Computed values

According to r2SCAN meta-GGA, NiSi3 (R-3m) has an enthalpy of formation of -0.2 eV atom⁻¹.

According to r2SCAN meta-GGA, CuGe₂N₃ (Cmc2₁, no. 36) has an enthalpy of formation of 0.0 eV atom⁻¹.

At the r2SCAN+rVV10 level, TiSeF8 (P212121) shows an enthalpy of formation of -2.8 eV atom⁻¹.

At the r2SCAN meta-GGA level, SrZnAl2S5 (Pna21) shows an enthalpy of formation of -1.4 eV atom⁻¹.

According to r2SCAN meta-GGA, SrHfSnS5 (C2/m) has an enthalpy of formation of -1.5 eV atom⁻¹.

According to r2SCAN meta-GGA, CrIr₂ intermetallic (Cmcm, no. 63) has an enthalpy of formation of -0.2 eV atom⁻¹.

According to r2SCAN meta-GGA, zirconium iron boride (Zr₃FeB₄) (Pmmm, no. 47) (no spin) has an enthalpy of formation of -0.7 eV atom⁻¹.

At the r2SCAN+rVV10 level, Be(NO₃)F (R32, no. 155) shows an enthalpy of formation of -1.5 eV atom⁻¹.

According to r2SCAN+rVV10, indium ruthenium molybdenum selenide (In₂RuMoSe₆) (P1̄, no. 2) has an enthalpy of formation of -0.5 eV atom⁻¹.

At the r2SCAN meta-GGA level, Ti5NiN (Cmc21) shows an enthalpy of formation of -0.7 eV atom⁻¹.

According to r2SCAN meta-GGA, K₁₄(TeSe₂)(PO₄)₄ (P1, no. 1) has an enthalpy of formation of -2.2 eV atom⁻¹.

According to HSE06+D3, FeCN₃H₆S₂ (C2/c, no. 15) has an enthalpy of formation of -0.4 eV atom⁻¹.

According to r2SCAN meta-GGA, SrGa₂GeN₄ (Cmc2₁, no. 36) has an enthalpy of formation of -0.6 eV atom⁻¹.

At the r2SCAN meta-GGA level, Hf2Ni6Al5 (Pm-3) shows an enthalpy of formation of -0.6 eV atom⁻¹.

According to r2SCAN+rVV10, Sb₂SiS₅ (C2/c, no. 15) has an enthalpy of formation of -0.4 eV atom⁻¹.

At the r2SCAN meta-GGA level, tungsten phosphide (WP) (I4₁md, no. 109) shows an enthalpy of formation of -0.4 eV atom⁻¹.

According to r2SCAN+rVV10, bismuth molybdenum oxide (Bi₂MoO₅) (C2/m, no. 12) has an enthalpy of formation of -1.6 eV atom⁻¹.

According to r2SCAN+rVV10, zinc rhodium tin oxide (ZnRh₂SnO₆) (P2₁, no. 4) has an enthalpy of formation of -1.4 eV atom⁻¹.

At the r2SCAN meta-GGA level, orthorhombic SrTcO₃ shows an enthalpy of formation of -2.4 eV atom⁻¹.

According to r2SCAN+U, barium nickel indium oxide (BaNiInO₄) (Cc, no. 9) has an enthalpy of formation of -1.9 eV atom⁻¹.

At the r2SCAN meta-GGA level, La₂ScNi₂PtC₄ (Cm, no. 8) shows an enthalpy of formation of -0.5 eV atom⁻¹.

According to r2SCAN+rVV10, titanium manganese gold phosphide (TiMnAuP) (P4/nmm, no. 129) has an enthalpy of formation of -0.7 eV atom⁻¹.

At the r2SCAN meta-GGA level, cobalt aluminum germanide (Co₂AlGe) (Fm3̄m, no. 225) shows an enthalpy of formation of -0.3 eV atom⁻¹.

At the HSE06 hybrid DFT level, strontium silver oxide (Sr₂Ag₂O₃) (Fdd2, no. 43) shows an enthalpy of formation of -1.6 eV atom⁻¹.

At the r2SCAN meta-GGA level, strontium copper oxide (SrCuO₂) (P6/mmm, no. 191) shows an enthalpy of formation of -1.6 eV atom⁻¹.

At the r2SCAN meta-GGA level, barium molybdenum nitride (Ba₂MoN₂) (Pmmn, no. 59) shows an enthalpy of formation of -0.7 eV atom⁻¹.

According to HSE06 hybrid DFT, chromium molybdenum oxide (CrMoO₄) (I4₁md, no. 109) has an enthalpy of formation of -2.1 eV atom⁻¹.

At the r2SCAN meta-GGA level, Sc₂TiAl intermetallic (Cmcm, no. 63) shows an enthalpy of formation of -0.3 eV atom⁻¹.

At the r2SCAN meta-GGA level, ScZn2Ga (Cm) shows an enthalpy of formation of -0.4 eV atom⁻¹.

According to r2SCAN meta-GGA, barium zirconium oxide (Ba₈Zr₈O₂₃) (P4/mmm, no. 123) (no spin) has an enthalpy of formation of -3.5 eV atom⁻¹.

At the r2SCAN meta-GGA level, NbNi (R-3m) (no spin) shows an enthalpy of formation of -0.2 eV atom⁻¹. Experimentally, NbNi (phase not stated) has a formation enthalpy of -45.2 kJ/mol.

According to r2SCAN+rVV10, iridium tungsten telluride (Ir₂WTe₆) (C2/c, no. 15) has an enthalpy of formation of -0.2 eV atom⁻¹.